Calculated properties

a-In-Zn-O (cation ratio In:Zn = 2:1), O atom (neighbours Zn at 1.99 Å (which has 4 O), In at 2.09 Å (6 O), In at 2.11 Å (4 O), In at 2.22 Å (6 O); 3.51 Å from the defect) at an O vacancy (charge 0; the missing O was bonded to 3 In; nearest metals In at 1.7 Å, In at 2.1 Å, In at 3.4 Å, In at 3.6 Å and In at 3.8 Å), 1 eV broadening, energy scale calibrated to ZnO's measured peak by r2SCAN with half a core hole (remark: such values missed their lab check; a learned potential made the glass; it may ionize in a larger cell) -> O K-edge onset energy (σ = 0.25 Mb) 532.12 eV, center of mass of the O K-edge XAS spectrum between 528 and 548 eV 538.83 eV, energy position of peak 1 of 2 in the O K-edge X-ray absorption near-edge structure 535.5 eV, photon energy of O K-edge absorption peak 2 of 2 539.3 eV
non-crystalline In–Ga–Zn oxide with [In]:[Ga]:[Zn] = 1:4:1, O atom (of a hydroxyl; neighbours Ga at 1.84 Å (which has 5 O), Zn at 1.93 Å (4 O); H at 0.993 Å; 0.99 Å from the defect) at interstitial H (charge +1; as a hydroxyl; nearest metals Zn at 2.5 Å, Ga at 2.5 Å, Ga at 2.6 Å, Zn at 2.6 Å and Ga at 2.7 Å), 1 eV broadening, energy scale calibrated to ZnO's measured peak by r2SCAN with a full core hole (remark: such values missed their lab check; a learned potential made the glass) -> O K-edge onset energy (σ = 0.25 Mb) 534.00 eV, center of mass of the O K-edge XAS spectrum between 528 and 548 eV 539.97 eV, energy of the sole O K-edge XANES peak 539.1 eV
a-In-Zn-O (cation ratio In:Zn = 1:5), O atom (of a hydroxyl; neighbours Zn at 1.99 Å (which has 4 O), Zn at 2.07 Å (4 O), In at 2.17 Å (5 O); H at 1.022 Å; 1.02 Å from the defect) at interstitial H (charge +1; as a hydroxyl; nearest metals Zn at 2.4 Å, Zn at 2.5 Å, Zn at 2.5 Å, Zn at 2.6 Å and In at 2.7 Å), 1 eV broadening, energy scale calibrated to ZnO's measured peak by LAK with a full core hole on r2SCAN geometries (remark: such values missed their lab check; a learned potential made the glass) -> O K-edge onset energy (σ = 0.25 Mb) 533.15 eV, center of mass of the O K-edge XAS spectrum between 528 and 548 eV 539.80 eV, energy position of peak 1 of 3 in the O K-edge X-ray absorption near-edge structure 535.1 eV, photon energy of O K-edge absorption peak 2 of 3 539.6 eV, hν at O K-edge XAS peak 3 of 3 545.2 eV
amorphous In-Zn oxide (In:Zn = 1:2), O atom (of a hydroxyl; neighbours Zn at 2.04 Å (which has 4 O), In at 2.16 Å (6 O), Zn at 2.20 Å (5 O); H at 0.974 Å; 0.97 Å from the defect) at interstitial H (charge +1; as a hydroxyl; nearest metals Zn at 2.4 Å, Zn at 2.5 Å, Zn at 2.5 Å, In at 2.6 Å and Zn at 2.6 Å), 1 eV broadening, energy scale calibrated to ZnO's measured peak by LAK with a full core hole on r2SCAN geometries (remark: such values missed their lab check; a learned potential made the glass) -> O K-edge onset energy (σ = 0.25 Mb) 533.73 eV, center of mass of the O K-edge XAS spectrum between 528 and 548 eV 539.40 eV, energy position of peak 1 of 2 in the O K-edge X-ray absorption near-edge structure 535.8 eV, photon energy of O K-edge absorption peak 2 of 2 541.4 eV
non-crystalline In–Ga–Zn oxide with [In]:[Ga]:[Zn] = 3:2:1, O atom (neighbours Zn at 1.90 Å (which has 4 O), In at 2.08 Å (5 O), In at 2.10 Å (6 O)), defect-free, quenched sample 6, 1 eV broadening, energy scale calibrated to ZnO's measured peak by r2SCAN with a full core hole (remark: such values missed their lab check; a learned potential made the glass) -> O K-edge onset energy (σ = 0.25 Mb) 531.06 eV, center of mass of the O K-edge XAS spectrum between 528 and 548 eV 538.49 eV, energy position of peak 1 of 2 in the O K-edge X-ray absorption near-edge structure 532.5 eV, photon energy of O K-edge absorption peak 2 of 2 539.8 eV
a-Ga-Zn-O (cation ratio Ga:Zn = 1:5), O atom (neighbours Zn at 1.94 Å (which has 4 O), Zn at 1.97 Å (4 O), Zn at 1.98 Å (4 O), Zn at 2.05 Å (3 O); 2.85 Å from the defect) at an O vacancy (charge 0; the missing O was bonded to 4 Zn; nearest metals Zn at 1.3 Å, Zn at 1.7 Å, Zn at 1.8 Å, Zn at 2.9 Å and Zn at 3.5 Å), 1 eV broadening, energy scale calibrated to ZnO's measured peak by r2SCAN with half a core hole (remark: such values missed their lab check; a learned potential made the glass) -> O K-edge onset energy (σ = 0.25 Mb) 531.84 eV, center of mass of the O K-edge XAS spectrum between 528 and 548 eV 538.86 eV, energy position of peak 1 of 2 in the O K-edge X-ray absorption near-edge structure 534.9 eV, photon energy of O K-edge absorption peak 2 of 2 543.4 eV
a-Ga-Zn-O (cation ratio Ga:Zn = 1:1), O atom (neighbours Ga at 1.82 Å (which has 4 O), Ga at 1.83 Å (4 O), Zn at 1.93 Å (4 O)), defect-free, quenched sample 5, 1 eV broadening, energy scale calibrated to ZnO's measured peak by r2SCAN with half a core hole (remark: such values missed their lab check; a learned potential made the glass) -> O K-edge onset energy (σ = 0.25 Mb) 533.05 eV, center of mass of the O K-edge XAS spectrum between 528 and 548 eV 539.23 eV, energy position of peak 1 of 2 in the O K-edge X-ray absorption near-edge structure 536.5 eV, photon energy of O K-edge absorption peak 2 of 2 538.4 eV
non-crystalline In–Ga–Zn oxide with [In]:[Ga]:[Zn] = 2:3:1, O atom (of those within 4 Å) whose 1s level changes most at an O vacancy (charge +2) by r2SCAN with half a core hole (remark: such values missed their lab check; a learned potential made the glass; some sites include a lasting rearrangement of the glass) -> mean E_onset at the O K edge (7 sites bonded to 1 In + 2 Ga, threshold 0.25 Mb, broadening 1 eV, calibrated to expt. ZnO peak) 532.37 eV, arithmetic mean of the oxygen K-edge onsets of the 4 sites with bonds to 1 indium, 2 gallium and 1 zinc atoms (defined at 0.25 Mb, 1 eV spectral broadening, energy axis calibrated with the measured ZnO peak) 532.37 eV, 36-site mean of the normalised first moment M_1/M_0 of the O K-edge XAS (528–548 eV integration window, 1 eV broadening, calibrated against the measured ZnO peak) 538.70 eV, spectral centre of mass of the O K-edge absorption (528 to 548 eV, 1 eV smearing, calibrated using the measured peak of ZnO, minimum among 36 sites) 537.96 eV, normalized first moment of the O K-edge XAS over 528–548 eV (1 eV broadening, energy axis aligned to the experimental ZnO peak, highest of 36 sites) 539.40 eV, O K-edge centroid scatter (1σ, 36 sites) 0.32 eV
a-Ga-Zn-O (cation ratio Ga:Zn = 2:1), O atom (neighbours Ga at 1.83 Å (which has 4 O), Zn at 1.89 Å (3 O), Zn at 2.06 Å (4 O); 3.32 Å from the defect) at an O vacancy (charge 0; the missing O was bonded to 2 Ga and 1 Zn; nearest metals Ga at 1.2 Å, Ga at 1.5 Å, Zn at 2.7 Å, Ga at 3.5 Å and Zn at 3.6 Å), 1 eV broadening, energy scale calibrated to ZnO's measured peak by r2SCAN with half a core hole (remark: such values missed their lab check; a learned potential made the glass; includes a lasting rearrangement of the glass) -> O K-edge onset energy (σ = 0.25 Mb) 532.14 eV, center of mass of the O K-edge XAS spectrum between 528 and 548 eV 538.85 eV, energy position of peak 1 of 4 in the O K-edge X-ray absorption near-edge structure 533.5 eV, photon energy of O K-edge absorption peak 2 of 4 535.1 eV, hν at O K-edge XAS peak 3 of 4 537.8 eV, energy position of peak 4 of 4 in the O K-edge X-ray absorption near-edge structure 542.4 eV
a-InGaZnO4 (cooling rate 3 K/ps), O atom (neighbours Ga at 1.77 Å (which has 4 O), In at 2.01 Å (5 O)), defect-free, quenched sample 7, 1 eV broadening, energy scale calibrated to ZnO's measured peak by r2SCAN with half a core hole (remark: such values missed their lab check; a learned potential made the glass) -> O K-edge onset energy (σ = 0.25 Mb) 530.90 eV, center of mass of the O K-edge XAS spectrum between 528 and 548 eV 538.47 eV, energy position of peak 1 of 2 in the O K-edge X-ray absorption near-edge structure 534.5 eV, photon energy of O K-edge absorption peak 2 of 2 538.6 eV
amorphous Ga2O3 (a-Ga2O3), O atom (neighbours Ga at 1.86 Å (which has 4 O), Ga at 1.86 Å (4 O), Ga at 1.93 Å (4 O)), defect-free, quenched sample 6, 1 eV broadening, energy scale calibrated to ZnO's measured peak by r2SCAN with half a core hole (remark: such values missed their lab check; a learned potential made the glass) -> O K-edge onset energy (σ = 0.25 Mb) 533.53 eV, center of mass of the O K-edge XAS spectrum between 528 and 548 eV 539.39 eV, energy position of peak 1 of 2 in the O K-edge X-ray absorption near-edge structure 535.2 eV, photon energy of O K-edge absorption peak 2 of 2 538.2 eV
a-In-Ga-O (cation ratio In:Ga = 1:2), O atom (neighbours Ga at 1.84 Å (which has 4 O), Ga at 2.08 Å (5 O), In at 2.11 Å (6 O)), defect-free, quenched sample 7, 1 eV broadening, energy scale calibrated to ZnO's measured peak by r2SCAN with a full core hole (remark: such values missed their lab check; a learned potential made the glass) -> O K-edge onset energy (σ = 0.25 Mb) 532.05 eV, center of mass of the O K-edge XAS spectrum between 528 and 548 eV 538.39 eV, energy position of peak 1 of 3 in the O K-edge X-ray absorption near-edge structure 535.0 eV, photon energy of O K-edge absorption peak 2 of 3 538.1 eV, hν at O K-edge XAS peak 3 of 3 541.3 eV